At the LAK on r²SCAN geometries level, an O atom (bonded to 1 In, 1 Ga and 1 Zn at 1.85 to 2.22 Å) in a-InGaZnO4 model prepared by cooling at 3 K/ps (no defects, quench #5) (remark: such values missed their lab check; a learned potential made the glass) shows an electric quadrupole coupling constant C_Q of the O-17 nucleus of 3.47 MHz.